We ran N12 on In3Al2P3As2 in R3m (-1.2% biaxial strain in the (0001) plane) and found that its CBM effective mass is 0.08 m_e. We ran LDA on triclinic C20H16 in P-1, #2 (under 4.5 GPa) and found that its CBM effective mass is 3.15 m_e. We ran r²SCAN+SOC on tetragonal Bi2NiRuTi2 in I-42d, #122 (+1.6% (001) biaxial strain, out-of-plane dimension fixed) and found that its CBM effective mass is 1.00 m_e. When fcc Ar in Fm-3m is calculated with rVV10, the CBM effective mass is 0.54 m_e. Experimentally, it has an electron mass of 0.5 m_e (solid, from Wannier series of Xe impurity, impurity exciton spectra). When cubic Fr2TeCl6 in Fm-3m, #225 ((110) in-plane biaxial strain of +0.8%) is calculated with PBEsol (remark: doubtful), the CBM effective mass is 0.66 m_e. When tetragonal InLuOSe2 in P4/nmm, #129 is calculated with r²SCAN, the CBM effective mass is 0.17 m_e. We ran PBEsol on monoclinic SnSrP2O8 in C2/m, #12 and found that its CBM effective mass is 0.64 m_e. We ran mTASK on BaSr3SeTe3 in Amm2 (+2% biaxial strain in the (010) plane, other dimensions held) (remark: doubtful) and found that its CBM effective mass is 0.40 m_e. When ZnPb4SSe4 in I4/m is calculated with PBEsol, the CBM effective mass is 0.23 m_e. When NaAu3HfTe4 in P-43m (+2.4% biaxial strain in the (001) plane) is calculated with PBEsol, the CBM effective mass is 0.11 m_e. When rhombohedral Zn5Be2S4Se3 in R3m, #160 is calculated with r²SCAN, the CBM effective mass is 0.21 m_e. When tetragonal SnPbLi2S2Se2 in P-421m, #113 is calculated with r²SCAN, the CBM effective mass is 0.77 m_e. When hexagonal SnHgSeTe in P63mc, #186 is calculated with vdW-DF (remark: doubtful), the CBM effective mass is 0.31 m_e. We ran PBEsol on monoclinic AuCuCs4As2 in C2/m, #12 and found that its CBM effective mass is 0.38 m_e. We ran HSE06 on triclinic Co8P8Te5Se3 in P1, #1 ((001) in-plane biaxial strain of -1%) and found that its CBM effective mass is 1.08 m_e. We ran PBEsol on Ge2SeTe in Cm (remark: doubtful) and found that its CBM effective mass is 0.21 m_e. When tetragonal AlInTe2 in I4/mcm, #140 is calculated with r²SCAN (remark: doubtful: this method may have relaxed the cell to another structure than the given one), the CBM effective mass is 0.40 m_e. When X2 phase Y2SiO5 (+2% (001) biaxial strain, out-of-plane dimension fixed) is calculated with PBEsol, the CBM effective mass is 0.52 m_e. When tetragonal LaGeTaO6 in P42nm, #102 is calculated with OFR2 (remark: doubtful), the CBM effective mass is 1.37 m_e. When ScGa2AlN4 in Pm (at 2 GPa) is calculated with r²SCAN, the CBM effective mass is 0.29 m_e. We ran GFN1-xTB (tight binding) on orthorhombic GeSi5 in C222, #21 ((001) in-plane biaxial strain of +3%) (remark: doubtful: the gap is so narrow that the bands may be inverted) and found that its CBM effective mass is 0.39 m_e. We ran WC on rhombohedral Ag2KPCl6 in R3, #146 ((0001) in-plane biaxial strain of +2%) and found that its CBM effective mass is 1.23 m_e. When trigonal SnMg2S2Te in P3m1, #156 is calculated with PBEsol, the CBM effective mass is 0.30 m_e. We ran HSE12s on tetragonal Mn2GeSe4 in I-42m, #121 (uniaxially strained by -2.4% along [001]) and found that its CBM effective mass is 0.58 m_e. We ran HSEsol on cubic InRhZrMg in F-43m, #216 and found that its CBM effective mass is 0.63 m_e. We ran r²SCAN on NaLiBeGeSe4 in I-4 (+1% uniaxial strain along [001], other dimensions held) and found that its CBM effective mass is 0.71 m_e. When Na4HClBr2 in P2/m is calculated with PBEsol, the CBM effective mass is 0.57 m_e. When K2NiF4-type Ca2SiO4 (under 16 GPa) is calculated with PBEsol, the CBM effective mass is 0.57 m_e. When trigonal Ag2C2N2TeSe in P3m1, #156 is calculated with r²SCAN, the CBM effective mass is 0.47 m_e. We ran mBJ on monoclinic ScKSiSe2S2 in P21, #4 (remark: doubtful) and found that its CBM effective mass is 1.99 m_e. We ran r²SCAN on Hf2TiGeO8 in Cmmm and found that its CBM effective mass is 1.12 m_e. When triclinic Au8SiGe3S12 in P1, #1 is calculated with r²SCAN, the CBM effective mass is 1.08 m_e.